Formula, Symmetry, System, Functional, Remark, Electron affinity [eV], lab value
WTe₂ (tungsten ditelluride), -, "neutral tungsten on the tellurium site in a sheet, supercell size: 36 atoms", HSE, -, 3.91, -
monoclinic Mo₂S₃Te, Cm, "freestanding sheet, 2 ML", LDA, doubtful, 5.65, -
Ge2SSe, Pmc21, "sheet, 1 layer", r2SCAN+rVV10, -, 3.27, -
In3P2Sb, Imm2, "(010) surface, 12.9 Å film", GGA-PBE, -, 4.13, -
KO3Cl, Pnma, "(100) surface, 6.9 Å film", GGA-PBE, -, 1.00, -
hexagonal zinc telluride (112̄0), P6₃mc, film 8.5 angstroms in thickness, LDA, -, 3.38, "ZnTe (cubic, F-43m): electron affinity = 3.5 eV"
Pb8Se5S3, -, sheet, HSE, doubtful, 4.46, -
orthorhombic CdHgMgTe₃ (010), Imm2, film 4.6 angstroms in thickness, GGA-PBEsol, -, 3.75, -
MgAgAs-type GePtTi (110), -, film 12.5 angstroms in thickness, GGA-PBEsol, -, 4.20, -
rhombohedral GaN₂Sc (101̄0), R3̄m, film 5.4 angstroms in thickness, GGA-PBEsol, -, 2.66, -
B1 cesium chloride (110), -, film 7.3 angstroms in thickness, GGA-PBEsol, -, 1.35, -
cubic BF₄InTe (110), F4̄3m, film 5.4 angstroms in thickness, r2SCAN+SOC, "doubtful: the cells may differ in a second way, such as a distortion that only some of them made, so their differences needn't come from the stated change", 7.33, -